Computed values

PET-OMat-S (machine-learned potential) run on tetragonal CaLa2Zn [P4/mmm], under biaxial strain of +0.8% in the (100) plane finished: volume = 34 Å3/atom
MS2 run on cubic Ta2WTi [Fm-3m] finished: DOS near E_F (about ±0.2 eV) = 1.426 states/eV per atom, Fermi velocity averaged over the Fermi surface = 4.684 10⁵ m/s